Formula, Symmetry, Functional, Remark, Result
Sn2ZnO3, Pmn21, HLE16, -, hole effective mass (harmonic mean over directions) 0.738 mₑ
BiRh4P3S4, R3, DFT-r2SCAN, -, hole effective mass (harmonic mean over directions) 0.558 mₑ; median optical excitation energy 3.149 eV; enthalpy of mixing ΔH_mix from the P213 end members RhBiS and RhPS 92.82 meV atom⁻¹
ordered K0.8Na0.2At, R-3m, r2SCAN+rVV10, -, hole effective mass (harmonic mean over directions) 0.896 mₑ
ordered Mg0.4Cd0.6S0.2Te0.8, Imm2, DFT-PBEsol, doubtful: it relaxed to a cell whose proportions differ from the given one's by over 8%, hole effective mass (harmonic mean over directions) 0.449 mₑ
ThCs2Br6, Fm-3m, DFT-HSE06, doubtful, hole effective mass (harmonic mean over directions) 1.738 mₑ
MgCa5TeS5, Cm, DFT-HSE06, -, hole effective mass (harmonic mean over directions) 0.513 mₑ
BiSrBaCl, Cm, DFT-HSE06, -, hole effective mass (harmonic mean over directions) 0.479 mₑ
AlGaInScO6, R3, DFT-r2SCAN, -, hole effective mass (harmonic mean over directions) 1.079 mₑ; Hill shear modulus 89.08 GPa; Hill Young's modulus EH 222.8 GPa; max. Γ phonon freq. (computed cell) 706.5 cm^-1; enthalpy of mixing ΔH_mix from the R-3 end members In2GaAlO6 and Sc2GaAlO6 5.753 meV atom⁻¹; νH 0.251
SbTeBr, P3m1, LAK, -, hole effective mass (harmonic mean over directions) 0.711 mₑ
In5AlSb6, P31m, DFT-r2SCAN, -, hole effective mass (harmonic mean over directions) 0.067 mₑ; Hill shear modulus 23.90 GPa; Hill Young's modulus EH 61.06 GPa; enthalpy of mixing ΔH_mix from the P63mc end members InSb and AlSb 1.537 meV atom⁻¹; νH 0.278; Vickers hardness HV from an empirical formula 3.609 GPa
Ba2Pb2Hf3ZrO12, P-4m2, DFT-HSE06, doubtful, hole effective mass (harmonic mean over directions) 1.517 mₑ
HfIn2O5, Cmcm, r2SCAN+D3(BJ), -, hole effective mass (harmonic mean over directions) 1.500 mₑ